Simulation summary

SevenNet-l3i5+D3(BJ) (machine-learned potential) gives GaAl2N3 (Immm) (+2% biaxial strain in the (001) plane, other dimensions held) a total energy per atom referenced to zero strain of 13.12 meV atom⁻¹ and a mean biaxial stress (tension positive) of 11.72 GPa.
SCAN predicts that NbP (P-6m2, hexagonal) ((10-10) plane strained biaxially by -2.25%, remaining dimensions unchanged) has an average DOS within approximately ±0.2 eV of the Fermi level of 0.263 states/eV per atom, a mean Fermi speed of 3.507 10⁵ m/s, a total energy per atom referenced to zero strain of 26.79 meV atom⁻¹ and a mean biaxial stress (tension positive) of -12.25 GPa.
MACE-MPA-0 (machine-learned potential) predicts that Ni2GaAs (Pmn2_1, orthorhombic) has a V/N of 13.9 Å^3/atom.
PBEsol gives CoNiSi4 (I4_1/amd, tetragonal) an average DOS within approximately ±0.4 eV of the Fermi level of 0.188 states/eV per atom.
PBEsol gives InGa2N3 (Imm2) a calculated band-gap energy of 0.47 eV.
PBEsol predicts that Al3As2Sb (Imm2, orthorhombic) (+1% axial strain in the [010] direction) has a V/N of 25.0 Å^3/atom.
PBEsol gives Zr2Nb3C2N3 (Cm, monoclinic) (remark: doubtful) a DOS at the Fermi level of 0.337 states/eV per atom.
PBE gives WReCo2P2 (Pmn21) a V/N of 12.1 Å^3/atom.
r²SCAN predicts that ScCu3Se3 (R-3, rhombohedral) (+3% (0001) biaxial strain) has a V/N of 19.3 Å^3/atom.
HSE06@PBE predicts that Ge3Br2I4 (P-3m1, trigonal) (-2% (0001) biaxial strain) has a calculated band-gap energy of 1.77 eV.
revTPSS predicts that Mn5Co4Ni (P4/mmm, tetragonal) has a calculated band-gap energy of 0.00 eV.
PBEsol predicts that Pb2ZrSnO6 (Pmm2, orthorhombic) (using the Pb2TiSnO6 cell parameters) has an effective mass of electrons of 0.32 m_e.
mBJ gives alpha-BiB3O6 (C2) (+0.75% biaxial strain in the (100) plane) a calculated Eg (direct) of 5.400 eV.
RPBE gives ZnSiO3 (Imm2, orthorhombic) (relaxed from the Cm phase) (remark: doubtful: it includes the strain energy of another functional's geometry) an E − E(Imm2) of -0.020 meV atom⁻¹.
SevenNet-l3i5 (machine-learned potential) gives W2Re (Fmmm, orthorhombic) (+2% (001) biaxial strain) a total energy per atom referenced to zero strain of 18.84 meV atom⁻¹ and a mean biaxial stress (tension positive) of 9.013 GPa.
GFN1-xTB (tight binding) predicts that Ge7Sn (P3m1, trigonal) (+3% (0001) biaxial strain) has a V/N of 26.2 Å^3/atom.